We ran LAK on r2SCAN geometries on a Ga atom (bonded to 4 O; 3.35 Å from the defect) at an O vacancy holding one H (charge -1; as H on metal; the missing O was bonded to 1 Ga and 3 Zn; nearest metals Zn at 1.8 Å, Zn at 1.9 Å, Zn at 2.0 Å, Ga at 3.0 Å and In at 3.3 Å) in amorphous InGaZnO4 (remark: such values missed their lab check; a learned potential made the glass; it may ionize in a larger cell; metals trap two of the electrons, and in HSE06 such forms are almost never as stable as charge +1) and found that its ⁷¹Ga NMR quadrupolar coupling parameter C_Q is -9.6 MHz.
When a Ga atom (bonded to 4 O at 1.83 to 1.96 Å) in amorphous InGaZnO_x (In/Ga/Zn molar ratio 2/3/1) (sample 2, generated by quenching, no defect introduced) is calculated with r2SCAN with semicore states (remark: such values missed their lab check; a learned potential made the glass), the ⁷¹Ga NMR quadrupolar coupling parameter C_Q is 30.2 MHz.
When a Ga atom (bonded to 5 O; 3.06 Å from the defect) at interstitial H (charge +1; as a hydroxyl; nearest metals Ga at 2.5 Å, Ga at 2.7 Å, Ga at 2.8 Å, Ga at 2.8 Å and Ga at 2.8 Å) in amorphous Ga2O3 is calculated with LAK on r2SCAN geometries (remark: such values missed their lab check; a learned potential made the glass; the sign means little, as η is near 1), the ⁷¹Ga NMR quadrupolar coupling parameter C_Q is 10.9 MHz.
We ran HSE06 on r2SCAN geometries on a Ga atom (bonded to 4 O at 1.82 to 1.89 Å) (the 3rd highest in coupling of 3 such) in amorphous InGaZnO_x (In/Ga/Zn molar ratio 1/3/2) (sample 1, generated by quenching, no defect introduced) (remark: such values missed their lab check; a learned potential made the glass) and found that its ⁷¹Ga NMR quadrupolar coupling parameter C_Q is 17.1 MHz.
When a Ga atom (bonded to 5 O at 1.84 to 2.34 Å) in amorphous InGaZnO_x (In/Ga/Zn molar ratio 1/3/6) (sample 1, generated by quenching, no defect introduced) is calculated with r²SCAN (remark: such values missed their lab check; a learned potential made the glass; the sign means little, as η is near 1), the ⁷¹Ga NMR quadrupolar coupling parameter C_Q is 20.7 MHz and the η (EFG) is 1.
We ran LAK on r2SCAN geometries on a Ga atom (bonded to 4 O; 3.83 Å from the defect) at an O vacancy holding one H (charge -1; as H on metal; the missing O was bonded to 4 In; nearest metals In at 1.9 Å, In at 2.4 Å, In at 2.7 Å, In at 2.9 Å and In at 3.5 Å) in amorphous InGaZnO_x (In/Ga/Zn molar ratio 2/1/1) (remark: such values missed their lab check; a learned potential made the glass; it may ionize in a larger cell; metals trap two of the electrons, and in HSE06 such forms are almost never as stable as charge +1) and found that its ⁷¹Ga NMR quadrupolar coupling parameter C_Q is 20.1 MHz.
We ran LAK on r2SCAN geometries on a Ga atom (bonded to 4 O at 1.79 to 1.94 Å) (the lower in coupling of 2 such) in amorphous Ga-Zn oxide (Ga:Zn = 1:5) (defect-free, quenched sample 2) (remark: such values missed their lab check; a learned potential made the glass) and found that its ⁷¹Ga NMR quadrupolar coupling parameter C_Q is -22.7 MHz.
We ran r²SCAN on a Ga atom (bonded to 4 O at 1.84 to 1.91 Å) in a-InGaO (In:Ga = 1:1) (sample 2, generated by quenching, no defect introduced) (remark: such values missed their lab check; a learned potential made the glass) and found that its ⁷¹Ga NMR quadrupolar coupling parameter C_Q is 12.4 MHz and its η (EFG) is 0.65.
We ran HSE06 on r2SCAN geometries on a Ga atom (bonded to 4 O; 3.49 Å from the defect) at an O vacancy (charge +2; the missing O was bonded to 3 In and 1 Ga; nearest metals In at 2.4 Å, In at 2.4 Å, In at 2.7 Å, Ga at 3.0 Å and Ga at 3.5 Å) in a-InGaO (In:Ga = 3:1) (remark: such values missed their lab check; a learned potential made the glass; includes a lasting rearrangement of the glass) and found that its ⁷¹Ga NMR quadrupolar coupling parameter C_Q is 17.8 MHz.
We ran r²SCAN on a Ga atom (bonded to 5 O at 1.89 to 2.03 Å) in amorphous InGaZnO_x (In/Ga/Zn molar ratio 4/2/3) (sample 3, generated by quenching, no defect introduced) (remark: such values missed their lab check; a learned potential made the glass) and found that its ⁷¹Ga NMR quadrupolar coupling parameter C_Q is 13.4 MHz and its η (EFG) is 0.54.
When a Ga atom (bonded to 4 O and 1 H; to 5 O without the defect; 2.09 Å from the defect) at an O vacancy holding one H (charge +1; as H on metal; the missing O was bonded to 3 Ga; nearest metals Ga at 1.8 Å, Ga at 2.2 Å, Ga at 2.3 Å, Ga at 2.8 Å and Ga at 3.4 Å) in a-InGaO (In:Ga = 1:5) is calculated with LAK on r2SCAN geometries (remark: such values missed their lab check; a learned potential made the glass), the ⁷¹Ga NMR quadrupolar coupling parameter C_Q is -22.6 MHz.
When a Ga atom (bonded to 5 O; to 4 O without the defect; 3.03 Å from the defect) at an O vacancy holding two H (charge 0; as two H on metals; the missing O was bonded to 2 In, 1 Ga and 1 Zn; nearest metals In at 2.1 Å, In at 2.1 Å, Ga at 2.3 Å, Zn at 2.8 Å and Ga at 3.3 Å) in amorphous InGaZnO_x (In/Ga/Zn molar ratio 3/1/2) is calculated with HSE06 on r2SCAN geometries (remark: such values missed their lab check; a learned potential made the glass; includes a lasting rearrangement of the glass), the ⁷¹Ga NMR quadrupolar coupling parameter C_Q is 23.2 MHz.
When a Ga atom (bonded to 5 O at 1.87 to 1.99 Å) in a-InGaO (In:Ga = 1:2) (sample 2, generated by quenching, no defect introduced) is calculated with LAK on r2SCAN geometries (remark: such values missed their lab check; a learned potential made the glass), the ⁷¹Ga NMR quadrupolar coupling parameter C_Q is -6.1 MHz.
We ran HSE06 on r2SCAN geometries on a Ga atom (bonded to 4 O; 3.07 Å from the defect) at an O vacancy holding two H (charge +2; as one H on metal and a hydroxyl; the missing O was bonded to 3 Ga; nearest metals Ga at 1.6 Å, Ga at 2.0 Å, Ga at 2.7 Å, Ga at 3.4 Å and Ga at 3.4 Å) in a-GaZnO (Ga:Zn = 2:1) (remark: such values missed their lab check; a learned potential made the glass; includes a lasting rearrangement of the glass) and found that its ⁷¹Ga NMR quadrupolar coupling parameter C_Q is 21.5 MHz.
When a Ga atom (bonded to 4 O at 1.81 to 1.89 Å) (the highest in coupling of 3 such) in amorphous InGaZnO_x (In/Ga/Zn molar ratio 1/2/1) (sample 4, generated by quenching, no defect introduced) is calculated with LAK on r2SCAN geometries (remark: such values missed their lab check; a learned potential made the glass), the ⁷¹Ga NMR quadrupolar coupling parameter C_Q is 18.7 MHz.